First-principles data

crystal & space group & method & remark & bulk modulus [GPa] \\
\hline
In₃As₂Sb & I-4m2, #119 & PET-OMAD-S (machine-learned potential) & - & 48 \\
Ti2HfN3 & Immm & DFT-HSE06 & - & 289 \\
Pt2PdAu3 & P-3m1 & EAM (force field) & - & 189 \\
LaPtAl4Ge2 & R-3m & DFT-HSE06 & - & 93 \\
Tl₄As₃Bi & P-43m, #215 & PET-OMAD-S (machine-learned potential) & - & 40 \\
Pt₂HfSe₅Te & Cm, #8 & rVV10 & - & 38 \\
ZrFe5 & F-43m & MACE-MPA-0 (machine-learned potential) & - & 163 \\
NiWTi₂ & Fm-3m, #225 & HSEsol+SOC & - & 199 \\
Ag₂Rb₂SeTe & P-6m2, #187 & vdW-DF3-opt2 & - & 28 \\
InCuBe₂S₄ & I-42m, #121 & PET-MAD-S 1.6 (machine-learned potential) & - & 84 \\
InAgNi₂ & P4/mmm, #123 & HSE12s & - & 131 \\
Rh₆Lu₂YCa₃ & Cmmm, #65 & DFT-PBEsol & - & 96 \\
Sn₂Zr & Cmcm, #63 & MACE-MPA-0 (machine-learned potential) & - & 95 \\
GaZnTiCa & F-43m, #216 & MACE-MPA-0 (machine-learned potential) & - & 56 \\
TiCu₂Ag₂Se₄ & I-42m, #121 & PBE0 & - & 48 \\
ZnMg₅Te₃Se₃ & R3, #146 & PET-OMat-S+D3(BJ) (machine-learned potential) & - & 43 \\
CaCs₂I₂Cl₂ & I4/mmm, #139 & PET-MAD-S 1.6 (machine-learned potential) & - & 13 \\
Au₂Pd₃V & Cmmm, #65 & DFT-PBEsol & not the ground state & 189 \\
MgCd2HgSeTe3 & Cm & MACE-MPA-0+D3(BJ) (machine-learned potential) & - & 40 \\
ZnZr₅ & P4/mmm, #123 & DFT-PBEsol & - & 100 \\
ZrHfCN & P4/mmm, #123 & DFT-r2SCAN & - & 260 \\
InTlS & Cmcm, #63 & PET-MAD-S 1.6 (machine-learned potential) & - & 29 \\
Y2PdTe & R3m & DFT-PBEsol & - & 69 \\
GaPt₃Ti₂ & P4/mmm, #123 & MACE-MPA-0 (machine-learned potential) & - & 172 \\